Within LAK on r2SCAN geometries, an In atom (neighbours O at 2.06, 2.08, 2.16, 2.28 and 2.38 Å; H at 2.35 Å; nearest metal Zn at 3.18 Å; 2.35 Å from the defect) at interstitial H (charge 0; as H on metal; nearest metals Zn at 1.7 Å, Zn at 1.8 Å, In at 2.4 Å, Zn at 2.5 Å and In at 3.2 Å) in non-crystalline InGaZnO₄ (remark: a learned potential made the glass; the isotropic part lacks core polarization; this form is never the stable one in HSE06) is found to have an isotropic hyperfine parameter a for In-115 of -119 MHz, a ¹¹⁵In A-tensor principal value (smallest by absolute value) of -115 MHz, a ¹¹⁵In hyperfine coupling tensor principal component (intermediate in magnitude) of -119 MHz and a ¹¹⁵In hyperfine interaction along the principal axis of strongest coupling of -123 MHz.